Ru(0001) (clean surface), reaction [C6H6N]* + Si(OH)(OtBu)3 → OH* + [C6H6N]Si(OtBu)3* (Si(OH)(OtBu)3 = tris(tert-butoxy)(hydroxy)silane) at a full inhibitor layer of aniline (bound by aniline → C6H6N* + ½ H2; 1.9 per nm²), surface cell area 1.57 nm² by r²SCAN+rVV10 (remark: an unconfirmed saddle) → q_Bader of the reacting Ru atom at the transition state 0.22 e, q_Bader of the reacting N atom at the transition state -1.44 e, q_Bader of the reacting Si atom at the transition state 3.29 e, q_Bader of the reacting O atom at the transition state -1.18 e